Calculated properties

- Li2MnBr4 (I-4): r2SCAN+U (remark: the magnetic order is undecided) largest atomic magnetic moment 4.45 Bohr magnetons, volume magnetization μ0M 0.29 T, energy gain of the FM state over the most stable alternative spin configuration 0.0 meV per magnetic atom
- BaCuSn2 (Cmcm): r2SCAN, for the best-conducting or the mean polarisation lowest plasmon excitation energy (polarization-averaged or polarized along the best-conducting direction) 11.38 eV
- K2MgF4 (I4/mmm): optB86b-vdW ΔEf -3.30 eV per atom
- Na2Hg3PbBi4 (P4/mmm): r2SCAN+rVV10, from the optical spectrum ħω_p (Drude) 7.73 eV
- ErBO3 (R-3c): r2SCAN (remark: 4f moments left out) net magnetization 0.00 μB per atom
- Sr2YH7 (Immm): rev-vdW-DF2 net magnetization 0.00 μB per atom
- LiNiRuGe (Pnma): r2SCAN ΔEf -0.28 eV per atom
- TlLu(SO4)2 (R-3), gap: HSE06, wavelength: 589, thickness: 500: PBE with spin-orbit coupling, by independent particles and with the shift to HSE06's gap, at 589 nm n(589 nm) with SOC (for ħω < direct Eg) 1.79, birefringence at 589 nm (if below the direct band gap, with SOC) 0.001
- RbNaZnTe2 (C2/m): r2SCAN+rVV10 atomic volume 36.5 Å³/atom
- Sr2CrMoO6 (Fm-3m): r2SCAN ΔEf -2.77 eV per atom
- PbTeO3 (P21/c): G0W0 with spin-orbit coupling calculated energy band gap 3.65 eV
- LiNiN (Pmc2_1): r2SCAN ρ 3.46 g/cm^3, decomposition energy ΔEd (compound minus competing phases) 188 meV per atom, atomization energy per atom 3.79 eV per atom